CaLa3VO8 (No. 63); HSE06 hybrid DFT; high-frequency dielectric constant 3.72; optical index n 1.93; refractive index anisotropy (Δn) 0.063; sub-bandgap reflectance 0.100; electronic contribution to the polarizability 23.2 Å³ per formula unit
LaMg2VN4 (No. 31); r2SCAN meta-GGA; high-frequency dielectric constant 5.92; ionic contribution to the dielectric constant 9.01; optical index n 2.43; refractive index anisotropy (Δn) 0.185; sub-bandgap reflectance 0.174; electronic contribution to the polarizability 16.6 Å³ per formula unit
Li8TaNb7O24 (No. 146); r2SCAN meta-GGA; high-frequency dielectric constant 4.88; ionic contribution to the dielectric constant 30.2; optical index n 2.21; refractive index anisotropy (Δn) 0.047; sub-bandgap reflectance 0.142; electronic contribution to the polarizability 56.9 Å³ per formula unit
orthoferrite EuFeO3; PBEsol+U; high-frequency dielectric constant 6.61; ionic contribution to the dielectric constant 22.6; optical index n 2.57; refractive index anisotropy (Δn) 0.060; sub-bandgap reflectance 0.193; electronic contribution to the polarizability 8.95 Å³ per formula unit
K3ErV2O8 (P-3m1); r2SCAN meta-GGA; high-frequency dielectric constant 3.16; optical index n 1.78; refractive index anisotropy (Δn) 0.009; sub-bandgap reflectance 0.079; electronic contribution to the polarizability 22.5 Å³ per formula unit; highest polar LO phonon frequency 1011 cm⁻¹
Cs2CaF4 (No. 139); r2SCAN meta-GGA; high-frequency dielectric constant 2.24; ionic contribution to the dielectric constant 6.08; optical index n 1.50; refractive index anisotropy (Δn) 0.005; sub-bandgap reflectance 0.039; electronic contribution to the polarizability 10.4 Å³ per formula unit
InAl7N8 (No. 8); r2SCAN meta-GGA; high-frequency dielectric constant 4.50; ionic contribution to the dielectric constant 4.14; optical index n 2.12; refractive index anisotropy (Δn) 0.044; sub-bandgap reflectance 0.129; electronic contribution to the polarizability 22.6 Å³ per formula unit
K3PdHS2O6Cl2 (No. 36); HSE06 hybrid DFT; high-frequency dielectric constant 2.62; optical index n 1.62; refractive index anisotropy (Δn) 0.118; sub-bandgap reflectance 0.056; electronic contribution to the polarizability 23.1 Å³ per formula unit
MnTaO5 (No. 62); HSE06 hybrid DFT; high-frequency dielectric constant 4.70; optical index n 2.17; refractive index anisotropy (Δn) 0.041; sub-bandgap reflectance 0.136; electronic contribution to the polarizability 14.7 Å³ per formula unit
potassium plumbite (No. 2); r2SCAN meta-GGA; high-frequency dielectric constant 3.53; ionic contribution to the dielectric constant 4.10; optical index n 1.88; refractive index anisotropy (Δn) 0.113; sub-bandgap reflectance 0.093; electronic contribution to the polarizability 12.3 Å³ per formula unit
Sn3BrF5 (No. 14); HSE06 hybrid DFT; high-frequency dielectric constant 3.76; optical index n 1.94; refractive index anisotropy (Δn) 0.041; sub-bandgap reflectance 0.102; electronic contribution to the polarizability 20.1 Å³ per formula unit
FeSn(PO4)2 (No. 11); r2SCAN+U and HSE06; high-frequency dielectric constant 2.94; ionic contribution to the dielectric constant 4.22; optical index n 1.71; refractive index anisotropy (Δn) 0.027; sub-bandgap reflectance 0.069; electronic contribution to the polarizability 13.6 Å³ per formula unit
AgGaTeSe (No. 24); HSE06 hybrid DFT; high-frequency dielectric constant 7.86; optical index n 2.80; refractive index anisotropy (Δn) 0.021; sub-bandgap reflectance 0.225; electronic contribution to the polarizability 18.1 Å³ per formula unit
YSc(BO3)2 (No. 148); r2SCAN meta-GGA; high-frequency dielectric constant 3.39; ionic contribution to the dielectric constant 9.40; optical index n 1.84; refractive index anisotropy (Δn) 0.086; sub-bandgap reflectance 0.088; electronic contribution to the polarizability 11.6 Å³ per formula unit
SrCaTi2O6 (No. 63); r2SCAN meta-GGA (remark: has imaginary modes); high-frequency dielectric constant 5.66; optical index n 2.38; refractive index anisotropy (Δn) 0.031; sub-bandgap reflectance 0.167; electronic contribution to the polarizability 16.8 Å³ per formula unit; highest polar LO phonon frequency 787 cm⁻¹
Ba5OSe4 (No. 79); HSE06 hybrid DFT; high-frequency dielectric constant 4.57; optical index n 2.14; refractive index anisotropy (Δn) 0.003; sub-bandgap reflectance 0.132; electronic contribution to the polarizability 43.2 Å³ per formula unit
orthorhombic SrSnO3 (Pnma); HSE06 hybrid DFT; high-frequency dielectric constant 3.81; optical index n 1.95; refractive index anisotropy (Δn) 0.008; sub-bandgap reflectance 0.104; electronic contribution to the polarizability 7.65 Å³ per formula unit
erythrosiderite (K2FeCl5·H2O); HSE06 hybrid DFT; high-frequency dielectric constant 2.82; optical index n 1.68; refractive index anisotropy (Δn) 0.070; sub-bandgap reflectance 0.064; electronic contribution to the polarizability 21.2 Å³ per formula unit [expt.: refractive index 1.75 (erythrosiderite, at 589 nm, single tabulated value)]
MgCrTi(PO4)3 (No. 161); r2SCAN+U and HSE06; high-frequency dielectric constant 3.13; ionic contribution to the dielectric constant 6.12; optical index n 1.77; refractive index anisotropy (Δn) 0.005; sub-bandgap reflectance 0.077; electronic contribution to the polarizability 21.2 Å³ per formula unit
Cu4FeGe2S7 (C2); HSE06 hybrid DFT; high-frequency dielectric constant 7.53; optical index n 2.74; refractive index anisotropy (Δn) 0.054; sub-bandgap reflectance 0.217; electronic contribution to the polarizability 42.0 Å³ per formula unit
HfAs2O7 (C2/c); r2SCAN meta-GGA; high-frequency dielectric constant 3.21; ionic contribution to the dielectric constant 6.66; optical index n 1.79; refractive index anisotropy (Δn) 0.069; sub-bandgap reflectance 0.080; electronic contribution to the polarizability 14.2 Å³ per formula unit
rutile SnO2 (P42/mnm); HSE06 hybrid DFT; high-frequency dielectric constant 3.92; optical index n 1.98; refractive index anisotropy (Δn) 0.094; sub-bandgap reflectance 0.108; electronic contribution to the polarizability 4.27 Å³ per formula unit [expt.: electronic permittivity 3.92 (rutile, low temperature), refractive index 2 (mean index), size of the birefringence 0.098 (cassiterite, at 589 nm)]
KNpO2(NO3)3 (C2/c); r2SCAN and HSE06; high-frequency dielectric constant 2.42; optical index n 1.55; refractive index anisotropy (Δn) 0.165; sub-bandgap reflectance 0.047; electronic contribution to the polarizability 17.5 Å³ per formula unit; highest polar LO phonon frequency 1588 cm⁻¹
Mg2ScCr3Se8 (No. 166); r2SCAN and PBEsol+U; high-frequency dielectric constant 9.58; ionic contribution to the dielectric constant 4.03; optical index n 3.09; refractive index anisotropy (Δn) 0.067; sub-bandgap reflectance 0.262; electronic contribution to the polarizability 56.3 Å³ per formula unit
Ca2InAlO5 (No. 36); r2SCAN meta-GGA; high-frequency dielectric constant 3.61; ionic contribution to the dielectric constant 10.6; optical index n 1.90; refractive index anisotropy (Δn) 0.056; sub-bandgap reflectance 0.096; electronic contribution to the polarizability 12.1 Å³ per formula unit
KBaFeO3 (No. 64); HSE06 hybrid DFT; high-frequency dielectric constant 3.38; optical index n 1.84; refractive index anisotropy (Δn) 0.044; sub-bandgap reflectance 0.087; electronic contribution to the polarizability 11.3 Å³ per formula unit
Ba5SnTe6 (No. 12); HSE06 hybrid DFT; high-frequency dielectric constant 6.41; optical index n 2.53; refractive index anisotropy (Δn) 0.005; sub-bandgap reflectance 0.188; electronic contribution to the polarizability 76.2 Å³ per formula unit
Y3MnGaS7 (No. 173); HSE06 hybrid DFT; high-frequency dielectric constant 6.41; optical index n 2.53; refractive index anisotropy (Δn) 0.058; sub-bandgap reflectance 0.188; electronic contribution to the polarizability 38.4 Å³ per formula unit
Mn3B7O13Cl (No. 219); r2SCAN+U and HSE06 (remark: has imaginary modes); high-frequency dielectric constant 3.06; optical index n 1.75; refractive index anisotropy (Δn) 0.000; sub-bandgap reflectance 0.074; electronic contribution to the polarizability 22.3 Å³ per formula unit; highest polar LO phonon frequency 1250 cm⁻¹ [expt.: Mn3B7O13Cl (chambersite, Pca21): size of the birefringence 0.012 (single crystal, at 589 nm); Mn3B7O13Cl (chambersite, orthorhombic, Pca21): refractive index 1.737 (at 589 nm)]
ScSnF5 (No. 15); HSE06 hybrid DFT; high-frequency dielectric constant 2.56; optical index n 1.60; refractive index anisotropy (Δn) 0.076; sub-bandgap reflectance 0.053; electronic contribution to the polarizability 9.19 Å³ per formula unit
Sc4O4S3 (No. 38); r2SCAN meta-GGA; high-frequency dielectric constant 6.92; ionic contribution to the dielectric constant 21.4; optical index n 2.63; refractive index anisotropy (Δn) 0.716; sub-bandgap reflectance 0.202; electronic contribution to the polarizability 24.7 Å³ per formula unit
SrTiIrO6 (No. 149); HSE06 hybrid DFT; high-frequency dielectric constant 5.26; optical index n 2.29; refractive index anisotropy (Δn) 0.626; sub-bandgap reflectance 0.154; electronic contribution to the polarizability 17.3 Å³ per formula unit